Computed values

We ran r2SCAN on RbMgIrCl6 [P312] and found that its k at 193 nm is 1.268.